Computed values

According to HSE06 ΔSCF on r2SCAN+rVV10 geometries, a C atom (in C7H11Ru; bonded to 3 C and Ru; one of 2 alike) of the adsorbed product of the step O-H* + Ru(EtCp)(dmpd) → O-Ru(dmpd)* + EtCpH (dmpd = 2,4-dimethylpentadienyl) on (101) surface of α-cristobalite SiO₂ with a single-silanol density of 4.9 nm⁻² (surface coverage 0.61 nm⁻²) (remark: not checked against measurements; the product may have lower forms) has a core-level C 1s binding-energy shift (relative to C bonded to 3 C and Ru in gaseous Ru(EtCp)(dmpd), 1.42, 1.43, 1.50 and 2.23 Å from its heavy neighbours) of 0.62 eV.
At the RPBE ΔSCF on r2SCAN+rVV10 geometries level, a C atom (in C10H9Ru; bonded to 2 C and Ru, and to Ru of the surface) of reacted RuCp2 (split into C10H9Ru (on Ru) and H (on Ru)) on pristine Ru(0001) (surface coverage 0.99 nm⁻²) (remark: not checked against measurements; other products may be lower) shows a C 1s core-level shift relative to C bonded to H, 2 C and Ru in gas-phase RuCp2 (adsorbate-free surface's work function added) of -0.90 eV.
According to r2SCAN ΔSCF on HSE06 geometries, a C atom (bonded to 1 C at 1.52 Å and 3 Si at 1.95 to 2.01 Å; 1.5 Å from the defect's centre; 1.3 Å into the 4H-SiC from the interface at the Si face (0001) of 4H-SiC) at a C dangling bond (backed by three C, a C on a Si site of the top layer) (charge +1; 1.2 Å into the 4H-SiC from the interface at the Si face (0001) of 4H-SiC) in a stack of SiO2 on the polar faces of 4H-SiC (model 4) (remark: atoms' shifts narrowly missed their lab check; one small model of the interface) has a C 1s chemical shift relative to the same atom in the absence of the defect of 0.99 eV.
At the r2SCAN ΔSCF on r2SCAN+rVV10 geometries level, a C atom (bonded to 2 H, N and C) of intact adsorbed HNEtMe on bare (100)-oriented silicon surface with asymmetric dimers in a primitive (2×2) pattern (surface coverage 0.85 nm⁻²) (remark: not checked against measurements) shows a core-level C 1s binding-energy shift (relative to C bonded to 2 H, N and C in gaseous HNEtMe) of 0.17 eV, an initial-state part of the C 1s shift (relative to C bonded to 2 H, N and C in gaseous HNEtMe) of 2.16 eV and a final-state (screening) part of the C 1s shift (relative to C bonded to 2 H, N and C in gaseous HNEtMe) of -1.99 eV.
At the RPBE ΔSCF on r2SCAN+rVV10 geometries level, a C atom (in C4H4S; bonded to H and 2 C, and to Mo of the surface; C-C 1.43 Å, C-surface Mo 2.59 Å) of reacted thiophene (rearranged) on pristine Mo(110) (surface coverage 0.89 nm⁻²) (remark: not checked against measurements; other products may be lower) shows a core-level C 1s binding-energy shift (relative to C bonded to H and 2 C in gaseous thiophene, after adding the adsorbate-free surface's work function) of -1.37 eV.
At the HSE06 ΔSCF on r2SCAN+rVV10 geometries level, a C atom (in C10H14IrO4; bonded to H and 2 C; C-C 1.40 Å) of the adsorbed product of the step O-H* + Ir(acac)3 → O-Ir(acac)2* + Hacac on hydroxylated α-Al2O3(0001), with 15.3 bridging OH per nm² (coverage 0.73 per nm²) (remark: not checked against measurements; the product may have lower forms) shows a core-level C 1s binding-energy shift (relative to C bonded to H and 2 C in gaseous Ir(acac)3) of -0.58 eV.
At the RPBE ΔSCF on r2SCAN+rVV10 geometries level, a C atom (bonded to 3 H and C; C-C 1.50 Å) of intact adsorbed acetylacetone (enol) on pristine Ir(111) (surface coverage 0.98 nm⁻²) (remark: not checked against measurements) shows a core-level C 1s binding-energy shift (relative to C bonded to 3 H and C in gaseous Hacac, 1.49 Å from its heavy neighbour, after adding the adsorbate-free surface's work function) of -1.38 eV.
At the PBEsol ΔSCF on r2SCAN+rVV10 geometries level, a C atom (in C5H13AlO; bonded to 3 H and Al; one of 2 alike) of reacted AlMe2(OiPr) (inserted into a surface Ge-Si bond) on dimerized (100) surface of Si₀.₅Ge₀.₅ with (2×1) periodicity and one hydrogen atom adsorbed on each dimer atom (surface coverage 0.82 nm⁻²) (remark: not checked against measurements; one random arrangement of the alloy; other products may be lower) shows a C 1s CLS (reference: C bonded to 3 H and Al in AlMe2(OiPr) gas) of -1.61 eV.
At the PBEsol ΔSCF on r2SCAN+rVV10 geometries level, a C atom (bonded to 3 H, and to Ni of the surface) of intact adsorbed InMe3 on bare NiSi(010), in the setting Pnma, whose b is the shortest axis (coverage 0.89 per nm²) (remark: not checked against measurements; the thin slab distorts; the surface is metastable, as it has a lower form; partly dissociated, with a bond stretched by over 18%; at best metastable, as a reacted form is lower) shows a ΔBE(C 1s) vs. C bonded to 3 H and In in InMe3(g) (adsorbate-free surface work function added) of -1.55 eV.
According to r2SCAN ΔSCF on r2SCAN+rVV10 geometries, a C atom (bonded to H and 2 C) of intact adsorbed hexafluoroacetylacetone (enol) on β-Si₃N₄ (0001) with surface densities of 6.0 nm⁻² for NH₂ and 6.0 nm⁻² for NH (surface coverage 0.67 nm⁻²) (remark: not checked against measurements; at best metastable, as a reacted form is lower) has a chemical shift ΔEb of the C 1s binding energy relative to the C site bonded to H and 2 C in gas-phase hfacH of -4.05 eV, an initial-state part of the C 1s shift (relative to C bonded to H and 2 C in gaseous Hhfac) of -2.84 eV and a final-state (screening) part of the C 1s shift (relative to C bonded to H and 2 C in gaseous Hhfac) of -1.21 eV.
At the HSE06 ΔSCF on r2SCAN+rVV10 geometries level, a C atom (in C6H17HfN2O; bonded to 3 H and C; one of 2 alike) of the adsorbed product of the step O-Hf(NEtMe)3* + H2O → O-Hf(NEtMe)2(OH)* + HNEtMe (earlier: Hf(NEtMe)4 binds at O-H and loses NEtMe as HNEtMe) on OH-terminated m-HfO₂(1̄11) (terminal OH: 2.3 nm⁻², bridging OH: 2.3 nm⁻²) (surface coverage 0.76 nm⁻²) (remark: not checked against measurements; the product may have lower forms) shows a C 1s core-level shift (CLS) relative to the C atom with 3 H and one C as nearest neighbors in the free Hf(NEtMe)4 molecule of -0.08 eV.
According to PBEsol ΔSCF on r2SCAN+rVV10 geometries, a C atom (bonded to H and 2 C; one of 5 alike) of intact adsorbed aniline on pristine Cu(111) (surface coverage 1.14 nm⁻²) (remark: not checked against measurements) has a work-function-corrected C 1s binding-energy shift (φ of the adsorbate-free surface added) relative to C bonded to H and 2 C in the free aniline molecule, with bonds of 1.39 and 1.40 Å to heavy atoms of -0.46 eV.